Calculated properties

amorphous (SiO₂)₀.₈₀₂(B₂O₃)₀.₁₆₈(Li₂O)₀.₀₃; r²SCAN (remark: a learned potential made the glass); static k value 4.040
amorphous In76Ge24 oxide; r²SCAN (remark: a learned potential made the glass); static k value 14.988
amorphous Sb₂₄Te₂₈Se₂₈S₂₀ (at.%); r²SCAN+rVV10 (remark: a learned potential made the glass); harmonic phonon specific heat at 500 K 0.263 J/g·K; harmonic phonon specific heat at 600 K 0.264 J/g·K
amorphous (SiO₂)₀.₈₉(Al₂O₃)₀.₀₄₇(SrO)₀.₀₆₃; r²SCAN+rVV10 (remark: a learned potential made the glass); harmonic phonon specific heat at 100 K 0.256 J/g·K; harmonic phonon specific heat at 150 K 0.399 J/g·K; harmonic phonon specific heat at 200 K 0.518 J/g·K; harmonic phonon specific heat at 250 K 0.619 J/g·K; harmonic phonon specific heat at 300 K 0.703 J/g·K; harmonic phonon specific heat at 400 K 0.831 J/g·K
amorphous (SiO₂)₀.₈₉₅(Y₂O₃)₀.₀₇₂(La₂O₃)₀.₀₃₃; r²SCAN+rVV10 (remark: a learned potential made the glass); high-frequency dielectric constant 2.49; ε_static 5.98
amorphous (La₂O₃)₀.₃₆₂(HfO₂)₀.₄₆₂(Al₂O₃)₀.₁₇₇; r²SCAN+rVV10 (remark: a learned potential made the glass); harmonic phonon specific heat at 100 K 0.154 J/g·K; harmonic phonon specific heat at 150 K 0.222 J/g·K; harmonic phonon specific heat at 200 K 0.274 J/g·K; harmonic phonon specific heat at 250 K 0.311 J/g·K; harmonic phonon specific heat at 300 K 0.339 J/g·K; harmonic phonon specific heat at 400 K 0.373 J/g·K
amorphous Ni₅₀W₁₇Ta₈B₂₅ (at.%); r²SCAN (remark: a learned potential made the glass); harmonic phonon specific heat at 100 K 0.150 J/g·K; harmonic phonon specific heat at 150 K 0.203 J/g·K; harmonic phonon specific heat at 200 K 0.237 J/g·K; harmonic phonon specific heat at 250 K 0.258 J/g·K; harmonic phonon specific heat at 300 K 0.273 J/g·K; harmonic phonon specific heat at 400 K 0.291 J/g·K
amorphous In₂O₃–WO₃ (77 mol% In₂O₃, 23 mol% WO₃); r²SCAN+rVV10 (remark: a learned potential made the glass); harmonic phonon specific heat at 500 K 0.403 J/g·K; harmonic phonon specific heat at 600 K 0.415 J/g·K